crystal; symmetry; case; functional; distance from the Ti atom to its nearest neighbour, B (charge -2) [Å]
cubic BN; #216; interstitial titanium; DD-RSH-CAM; 1.86